Simulation summary

With r2SCAN, we obtain for Gd2Zn17 (P63/mmc) a gadolinium 5d density of states at the Fermi energy per eV per gadolinium atom of 0.67, a gadolinium 4f density of states at the Fermi energy per eV per gadolinium atom of 0.036 and a zinc 3d density of states at the Fermi energy per eV per zinc atom of 0.006.
With r2SCAN, we obtain for filled skutterudite SmFe4P12 a samarium 5d density of states at the Fermi energy per eV per samarium atom of 0.064, an iron 3d density of states at the Fermi energy per eV per iron atom of 0.72 and a phosphorus 3p density of states at the Fermi energy per eV per phosphorus atom of 0.24.